First-principles data

With PBE0-D3(BJ) on r²SCAN+rVV10 geometries, we obtain for the reaction Si-O + HF → Si-F + H-O of one molecule with one Si-O bond in Si27C18O45H54 supercell representing low-k OSG (SiCOH) with 2 terminal methyls per 3 Si (attack at the Si of one SiO4 unit, 1.61 Å bond taken as typical, leaving O shared by 2 Si with a bridging angle of 145°) (remark: not checked against measurements; the glass is a bond-switching model) an insertion energy of the intact molecule from the gas phase to a site beside the bond in the empty glass of -0.42 eV. With rev-vdW-DF2 on r²SCAN+rVV10 geometries, we obtain for the reaction B-O + HF → B-F + H-O of one molecule with one B-O bond in Si30B8O72 model of borosilicate glass with four B for every 15 Si (at one 1.37 Å bond chosen for a low-energy saddle point, where the B under attack has 3 O neighbours and the leaving O has 1 B and 1 Si, its other bond lying at 125° to this one) (remark: not checked against measurements; the glass is a bond-switching model) an insertion energy of the intact molecule from the gas phase to a site beside the bond in the empty glass of -0.42 eV. Calculations on the reaction Si-O + H2 → Si-H + H-O of one molecule with one Si-O bond in non-crystalline SiO2 with 1 mol of OH per 6 mol of Si (simulation cell Si36O75H6) (attack at the Si of one SiO4 unit, 1.61 Å bond taken as typical, leaving O shared by 2 Si with a bridging angle of 157°) with rev-vdW-DF2 on r²SCAN+rVV10 geometries (remark: not checked against measurements; the glass is a bond-switching model) yield an insertion energy of the intact molecule from the gas phase to a site beside the bond in the empty glass of 0.37 eV. With PBE0-D3(BJ) on r²SCAN+rVV10 geometries, we obtain for the reaction Hf-O + NH3 → Hf-NH2 + H-O of one molecule with one Hf-O bond in glassy HfSiO4 (for a single typical 2.11 Å bond, target Hf 6-fold coordinated by O, leaving O attached to 1 Si and 2 Hf at 92° and 135° to the bond) (remark: not checked against measurements; a learned potential made the glass; the search is unsure in glasses with a metal) an insertion energy of the intact molecule from the gas phase to a site beside the bond in the empty glass of -0.40 eV. With rev-vdW-DF2 on r²SCAN+rVV10 geometries, we obtain for the reaction Si-CH3 + HBr → Si-Br + CH4 of one molecule with one Si-CH3 bond in hydrogenated amorphous silicon carbonitride (SiCN:H) with 39% H (modelled as Si36N22C28H54) (at one 1.86 Å bond picked as typical, with the attacked Si bonded to 2 N and 2 C, and the leaving C to 3 H and 1 Si at angles of 110°, 110° and 113° to the bond) (remark: not checked against measurements; the glass is a bond-switching model) an insertion energy of the intact molecule from the gas phase to a site beside the bond in the empty glass of -0.09 eV. Calculations on the reaction Si-N + HCl → Si-Cl + H-N of one molecule with one Si-N bond in amorphous Si40O40N18C10H14 cell representing SiOCN with 11 at.% H (one 1.72 Å Si-N bond singled out for a low TS, attacked Si center bearing 1 O and 3 N, outgoing N attached to 1 H and 2 Si with its other bonds 116° and 116° from the one that breaks) with rev-vdW-DF2 on r²SCAN+rVV10 geometries (remark: not checked against measurements; the glass is a bond-switching model) yield an insertion energy of the intact molecule from the gas phase to a site beside the bond in the empty glass of -0.54 eV. Calculations on the reaction Si-O + NH3 → Si-NH2 + H-O of one molecule with one Si-O bond in fluorosilicate glass (SiOF) with 7% F (modelled as Si36F8O68) (at one 1.62 Å bond picked as typical, with the attacked Si bonded to 4 O, and the leaving O to 2 Si at an angle of 150° to the bond) with r²SCAN+rVV10 (remark: not checked against measurements; the glass is a bond-switching model) yield an insertion energy of the intact molecule from the gas phase to a site beside the bond in the empty glass of -0.41 eV. Calculations on the reaction P-O + NH3 → P-NH2 + H-O of one molecule with one P-O bond in B- and P-doped silica glass with B:P:Si = 3:2:14 (simulated as Si28B6P4O75) (r(P–O) = 1.56 Å, θ(P–O–B) = 110°, one bond selected for low E_TS, attacked P CN = 4 (O), leaving O CN = 1 (B) + 1 (P)) with PBE0-D3(BJ) on r²SCAN+rVV10 geometries (remark: not checked against measurements; the glass is a bond-switching model; other bonds change too; includes a lasting rearrangement of the glass) yield an insertion energy of the intact molecule from the gas phase to a site beside the bond in the empty glass of -0.35 eV. With PBE0-D3(BJ) on r²SCAN+rVV10 geometries, we obtain for the reaction Si-H + H2 → Si-H + H2 of one molecule with one Si-H bond in amorphous SiC:H with a hydrogen content of 42 at.% (simulation cell Si40C44H60) (at one 1.49 Å Si–H bond selected for a low transition-state energy, attacked Si coordinated by 1 H and 3 C, leaving H by 1 Si) (remark: not checked against measurements; the glass is a bond-switching model) an insertion energy of the intact molecule from the gas phase to a site beside the bond in the empty glass of -0.06 eV. With rev-vdW-DF2 on r²SCAN+rVV10 geometries, we obtain for the reaction Si-C + HCl → Si-Cl + H-C of one molecule with one Si-C bond in hybrid organosilica glass (SiCOH) with CH2 substituted for one in four bridging oxygens (simulation cell Si32C16O48H32) (attack on Si bonded to 2 O and 2 C, cleaving one 1.87 Å bond to C that carries 2 H and 2 Si, at 108°, 108° and 120° to that bond, site chosen for low TS energy) (remark: not checked against measurements; the glass is a bond-switching model) an insertion energy of the intact molecule from the gas phase to a site beside the bond in the empty glass of -0.26 eV. With rev-vdW-DF2 on r²SCAN+rVV10 geometries, we obtain for the reaction Al-O + NH3 → Al-NH2 + H-O of one molecule with one Al-O bond in glassy HfAl2O5 (attack at the Al of one AlO5 unit, 1.82 Å bond taken as typical, leaving O shared by 3 Al at 98° and 132° to this bond) (remark: not checked against measurements; a learned potential made the glass; other bonds change too; the search is unsure in glasses with a metal) an insertion energy of the intact molecule from the gas phase to a site beside the bond in the empty glass of 1.64 eV. Calculations on the reaction Si-O + HF → Si-F + H-O of one molecule with one Si-O bond in glassy Al2SiO5 (at one 1.57 Å bond chosen for a low-energy saddle point, where the Si under attack has 4 O neighbours and the leaving O has 1 Si and 1 Al, its other bond lying at 121° to this one) with PBE0-D3(BJ) on r²SCAN+rVV10 geometries (remark: not checked against measurements; a learned potential made the glass; other bonds change too; the search is unsure in glasses with a metal) yield an insertion energy of the intact molecule from the gas phase to a site beside the bond in the empty glass of -0.20 eV. With rev-vdW-DF2 on r²SCAN+rVV10 geometries, we obtain for the reaction Ta-O + HF → Ta-F + H-O of one molecule with one Ta-O bond in glassy Ta2O5 (attack at the Ta of one TaO6 unit, 1.84 Å bond taken as typical, leaving O shared by 2 Ta with a bridging angle of 145°) (remark: not checked against measurements; a learned potential made the glass; the search is unsure in glasses with a metal) an insertion energy of the intact molecule from the gas phase to a site beside the bond in the empty glass of 0.00 eV. Calculations on the reaction Si-O + HBr → Si-Br + H-O of one molecule with one Si-O bond in amorphous SiO2 (at one 1.61 Å bond picked as typical, with the attacked Si bonded to 4 O, and the leaving O to 2 Si at an angle of 158° to the bond) with PBE0-D3(BJ) on r²SCAN+rVV10 geometries (remark: not checked against measurements; a learned potential made the glass) yield an insertion energy of the intact molecule from the gas phase to a site beside the bond in the empty glass of -0.33 eV. Calculations on the reaction Si-N + H2 → Si-H + H-N of one molecule with one Si-N bond in glassy Si2N2O (cleavage of one typical 1.69 Å bond between the attacked Si (bonded to 1 O, 3 N) and N (bonded to 3 Si, at 90° and 156° to the cleaved bond)) with r²SCAN+rVV10 (remark: not checked against measurements; a learned potential made the glass) yield an insertion energy of the intact molecule from the gas phase to a site beside the bond in the empty glass of 0.31 eV. Calculations on the reaction Si-N + H2O → Si-OH + H-N of one molecule with one Si-N bond in glassy Si4O5N2 (cleavage of one typical 1.73 Å bond between the attacked Si (bonded to 2 O, 2 N) and N (bonded to 3 Si, at 107° and 129° to the cleaved bond)) with rev-vdW-DF2 on r²SCAN+rVV10 geometries (remark: not checked against measurements; a learned potential made the glass; other bonds change too) yield an insertion energy of the intact molecule from the gas phase to a site beside the bond in the empty glass of -0.58 eV. Calculations on the reaction Si-O + H2O → Si-OH + H-O of one molecule with one Si-O bond in amorphous ZrSiO4 (at one 1.62 Å bond picked for a low product, with the attacked Si bonded to 4 O, and the leaving O to 1 Si and 2 Zr at angles of 90° and 171° to the bond) with PBE0-D3(BJ) on r²SCAN+rVV10 geometries (remark: not checked against measurements; a learned potential made the glass; other bonds change too; the search is unsure in glasses with a metal) yield an insertion energy of the intact molecule from the gas phase to a site beside the bond in the empty glass of -0.72 eV. With r²SCAN+rVV10, we obtain for the reaction Si-O + H2O → Si-OH + H-O of one molecule with one Si-O bond in glassy CaMgSi2O6 (single typical site, bond length 1.59 Å, target Si coordination: 4 O, leaving O coordination: 1 Si and 2 Ca, angles to the bond at O: 129°, 130°) (remark: not checked against measurements; a learned potential made the glass; other bonds change too; the search is unsure in glasses with a metal) an insertion energy of the intact molecule from the gas phase to a site beside the bond in the empty glass of -0.94 eV. With rev-vdW-DF2 on r²SCAN+rVV10 geometries, we obtain for the reaction Si-N + NH3 → Si-NH2 + H-N of one molecule with one Si-N bond in amorphous Si28B24N54C8H10 cell representing SiBCN with 8 at.% H (for a single typical 1.74 Å bond, target Si 4-fold coordinated by N, leaving N attached to 1 B and 2 Si at 116° and 121° to the bond) (remark: not checked against measurements; the glass is a bond-switching model; other bonds change too; this glass's gap and easiest reactions may be those of defects) an insertion energy of the intact molecule from the gas phase to a site beside the bond in the empty glass of 0.43 eV. Calculations on the reaction Si-O + NH3 → Si-NH2 + H-O of one molecule with one Si-O bond in OSG network (SiCOH) of composition Si30C10O55H30 with a third as many CH3 groups as silicon atoms (attack on the Si of an SiO4 unit at one 1.63 Å bond chosen for a low saddle point, leaving O shared by 2 Si with a bridging angle of 126°) with r²SCAN on r²SCAN+rVV10 geometries (remark: not checked against measurements; the glass is a bond-switching model) yield an insertion energy of the intact molecule from the gas phase to a site beside the bond in the empty glass of -0.26 eV. Calculations on the reaction Zr-O + NH3 → Zr-NH2 + H-O of one molecule with one Zr-O bond in glassy ZrO2 (attack at the Zr of one ZrO7 unit, 2.02 Å bond taken as typical, leaving O shared by 3 Zr at 107° and 145° to this bond) with rev-vdW-DF2 on r²SCAN+rVV10 geometries (remark: not checked against measurements; a learned potential made the glass; other bonds change too; the search is unsure in glasses with a metal) yield an insertion energy of the intact molecule from the gas phase to a site beside the bond in the empty glass of 2.04 eV. Calculations on the reaction Si-N + HF → Si-F + H-N of one molecule with one Si-N bond in Si44N62H26 supercell representing amorphous SiN:H with 20 at% H (single site chosen for a low-energy product: bond length 1.86 Å, Si under attack bound to 4 N, departing N bound to 3 Si with angles of 120° and 128° to that bond) with r²SCAN+rVV10 (remark: not checked against measurements; the glass is a bond-switching model) yield an insertion energy of the intact molecule from the gas phase to a site beside the bond in the empty glass of 0.04 eV. Calculations on the reaction Hf-N + NH3 → Hf-NH2 + H-N of one molecule with one Hf-N bond in glassy Hf2Si2O5N2 (at one 2.01 Å bond picked for a low transition state and for a low product, with the attacked Hf bonded to 4 O and 2 N, and the leaving N to 2 Si and 1 Hf at angles of 121° and 138° to the bond) with r²SCAN+rVV10 (remark: not checked against measurements; a learned potential made the glass; other bonds change too; the search is unsure in glasses with a metal) yield an insertion energy of the intact molecule from the gas phase to a site beside the bond in the empty glass of -1.48 eV. With rev-vdW-DF2 on r²SCAN+rVV10 geometries, we obtain for the reaction Si-H + HF → Si-F + H2 of one molecule with one Si-H bond in silicon-rich amorphous SiN:H containing 13 at.% hydrogen (modeled as Si52N56H16) (at one 1.49 Å bond picked for a low transition state, with the attacked Si bonded to 1 H, 2 N and 1 Si, and the leaving H to 1 Si) (remark: not checked against measurements; the glass is a bond-switching model) an insertion energy of the intact molecule from the gas phase to a site beside the bond in the empty glass of -0.54 eV. With rev-vdW-DF2 on r²SCAN+rVV10 geometries, we obtain for the reaction La-O + NH3 → La-NH2 + H-O of one molecule with one La-O bond in glassy LaAlO3 (single 2.28 Å bond picked for low TS energy, attacked La 6-fold coordinated by O, leaving O 3-fold coordinated by La with its other bonds at 103° and 114° to this one) (remark: not checked against measurements; a learned potential made the glass; other bonds change too; the search is unsure in glasses with a metal) an insertion energy of the intact molecule from the gas phase to a site beside the bond in the empty glass of -0.72 eV.